compound; symmetry; system; functional; remark; electron affinity [eV]; lab value
Ra2SrPo3; P-3m1; (10-10) surface, 13.1 Å film; r²SCAN; doubtful: the cell's symmetry or starting geometry may have kept it from a lower structure; 2.9; -
W3Te4; R-3; (0001) surface, 7.8 Å film; HSE12+SOC; -; 4.4; -
Ga2Al2NP3; R3m; (11-20) surface, 5.5 Å film; HSE06; -; 4.4; -
ordered Cd0.4Zn0.6Se; R3m; (11-20) slab, 4.1 Å thin film; PBEsol; -; 3.6; -
beryllium oxide; F-43m; (110) slab, 8.1 Å thin film; LAK; -; 1.2; BeO (P63mc): electron affinity = 1.5 eV
BiSF; P3m1; 2D sheet, 1-layer; mBEEF; doubtful; 5.2; -
BiIn3Sb2Te9; Cm; 2D sheet, 1-layer; HSE06+D3(BJ); doubtful; 4.8; -
La2CoRhO6; R-3; (11-20) surface, 11.2 Å film; r²SCAN; -; 4.9; -
LaH2Cl; -; 2D sheet; HSE06; -; 3.5; -
MgCu2SiS2Se2; Fmm2; (110) surface, 11.0 Å film; N12-SX; -; 3.9; -
ordered Hf0.5Zr0.5S2; C2/m; 2D sheet, 1-layer; HSE06+D3; -; 5.0; -
Cs2SnCl4Br2; I4/mmm; (100) slab, 11.3 Å thin film; N12; -; 4.3; -